First-principles data

## Mo3 S7 Se1 Ta1 (No. 156), point defect Br(S) (site 3 of 7), 1/28 substitution
r²SCAN results
density of states within about 0.4 eV of the Fermi level: 0.119 states/eV per atom

## Ge4 Si1 Sn7 (No. 156), neutral point defect V(Ge) (site 2 of 4), cell size N_atoms = 36
MGGAC results
density of states within about 0.4 eV of the Fermi level: 0.179 states/eV per atom

## Ag3 Pt5 (No. 12), point defect Cu(Ag) (site 1 of 2), 1/9 substitution
HSE results
density of states within about 0.4 eV of the Fermi level: 0.615 states/eV per atom

## N3 O2 Zr8 (No. 12), point defect Sn(Zr) (next to 2 N and 2 O), 1/16 substitution
WC results
density of states within about 0.4 eV of the Fermi level: 0.481 states/eV per atom

## BaV3O8 (R-3), Cl substituting for O (3-fold site), 1 in 24
AM05 results
density of states within about 0.4 eV of the Fermi level: 0.316 states/eV per atom
spin polarisation near the Fermi level: 90.65 %
net spin moment of the cell: 4 μB
largest spin moment on one atom: 1.132 μB

## Al5 Fe1 (No. 51)
LDA results
density of states within about 0.4 eV of the Fermi level: 0.369 states/eV per atom

## Ag1 Pd1 Y2 (No. 123), neutral point defect V(Pd), cell size N_atoms = 32
HSE results
density of states within about 0.4 eV of the Fermi level: 0.600 states/eV per atom

## In1 Ir1 Rh1 Ti1 (No. 119), point defect Mo(Ti), 1/8 substitution
LDA results
density of states within about 0.4 eV of the Fermi level: 0.495 states/eV per atom
spin polarisation near the Fermi level: 3.79 %
largest spin moment on one atom: 0.453 μB